DFT results

According to r2SCAN+U, BaCo2RuO5 (P1) has an enthalpy of formation of -1.7 eV/atom.
According to r2SCAN meta-GGA, intermetallic TcAg2Zn (P-3m1, #164) has an enthalpy of formation of 0.0 eV/atom.
At the r2SCAN meta-GGA level, InTiN2 (P3) shows an enthalpy of formation of -0.9 eV/atom.
According to r2SCAN meta-GGA, InRuO4 (P21/c) has an enthalpy of formation of -1.4 eV/atom.
At the HSE06 hybrid DFT level, gallium aluminum nitride (Ga3AlN4) (P3m1, #156) shows an enthalpy of formation of -0.8 eV/atom.
At the r2SCAN meta-GGA level, silver zinc oxide (Ag2Zn2O5) (P2/c, #13) shows an enthalpy of formation of -0.7 eV/atom.
According to r2SCAN meta-GGA, cubic FeSbV has an enthalpy of formation of -0.1 eV/atom.
According to r2SCAN+rVV10, tin rhenium chloride (SnReCl6) (P-31c, #163) has an enthalpy of formation of -1.0 eV/atom.
According to r2SCAN+rVV10, AsLaS (Pnma, #62) has an enthalpy of formation of -1.9 eV/atom.
At the r2SCAN meta-GGA level, zirconium nitride (Zr16N15) (Im-3m, #229) shows an enthalpy of formation of -1.9 eV/atom.
At the r2SCAN+rVV10 level, CuMoO3 (C2/c) shows an enthalpy of formation of -1.6 eV/atom.
At the r2SCAN meta-GGA level, lithium strontium chromium selenide (Li2SrCr2Se5) (P2/c, #13) shows an enthalpy of formation of -1.3 eV/atom.
At the r2SCAN+D4 level, ScAuGe (Pnma) shows an enthalpy of formation of -0.8 eV/atom.
According to r2SCAN meta-GGA, Ba2GeSiP4 (C2) has an enthalpy of formation of -0.7 eV/atom.
At the r2SCAN meta-GGA level, CuF2MgO (P1, #1) shows an enthalpy of formation of -2.4 eV/atom.
At the r2SCAN meta-GGA level, barium calcium tin antimonide (BaCaSn2Sb4) (P2_1/m, #11) shows an enthalpy of formation of -0.6 eV/atom.